gas-phase dissociative ionization e⁻ + AlMe2(SH) → AlMe(SH)⁺ + CH3 + 2 e⁻; CCSD(T)//ωB97X-D3(BJ) (remark: not checked against measurements); 0 K thermochemical threshold energy 10.22 eV
monolayer α-In2Se3, biaxial strain of -4%, optimized from a polar starting geometry, lower metal four-coordinate and upper metal six-coordinate; HSE06 on r2SCAN+rVV10 geometries (remark: not checked against measurements; another form is lower than the polar one); theoretical band gap 1.58 eV
gaseous Nb(NtBu)Br2, name: dibromo(tert-butylimido)niobium; ωB97M-V//ωB97X-D3(BJ); Nb 4d character of the orbital vacated on vertical ionization 74 %; Nb 5s character of the orbital vacated on vertical ionization 18 %; weight of the vertical-ionisation hole orbital outside the span of the occupied free-atom shells 4 %; r.m.s. radius of the orbital that loses an electron on vertical ionisation 1.4 angstrom
CH2OH* → HCHO* + H* on Ru(10-11); RPBE//rev-vdW-DF2 (remark: not checked against measurements); ΔE of reaction with adsorbates at infinite separation -0.69 eV
wurtzite GaN with Zn on 25% of the cation sites and Nb on 12.5% of the cation sites, stress-free, one quasi-random Ga30Zn12Nb6N48 cell; r2SCAN+rVV10; mean q_B(Ga) 1.66 e; mean q_B(Nb) 2.36 e; mean q_B(Zn) 1.12 e; mean q_B(N) -1.61 e
complexation of aqueous [WOF3(H2O)2] by HF to form [WF4(OH)(H2O)] with loss of H2O; LC-ωPBE-D3(BJ)/SMD//B3LYP-D4 with no outer waters (remark: not checked against measurements, and ωB97M-V/SMD's mean absolute error on binding constants is 8.1 log units); logarithmic equilibrium constant log K at 25 °C -1.2
HfZrO4 (space group Pc), vacancy of O next to a vacancy of O, polar orthorhombic phase, Hf and Zr in alternate (001) planes, charge +1, spin 1/2, on the O site with 1 Hf and 2 Zr at a mean 2.11 Å and the O site with 2 Hf and 2 Zr at a mean 2.19 Å, about C1 symmetry, nucleus: Zr with 6 O at 2.10 to 2.21 Å, with the most spin; PBEsol on HSE06 geometries (remark: the isotropic part lacks core polarization); Zr-91 spin-dipolar hyperfine constant A_dip (A∥ = A_iso + 2A_dip) -13.7 MHz
an O vacancy near the interface of amorphous HfO2 on amorphous InGaZnO4, 2.0 Å into the amorphous InGaZnO4 from interface 2, total charge +2, reaction: H in the O vacancy + H on a nearby anion → the vacancy + H2; HISS (remark: one path at one site in one model; an end point may not be fully relaxed; may include a change elsewhere in the stack; the path dips below its start; not checked against measurements); ΔE_rxn 0.24 eV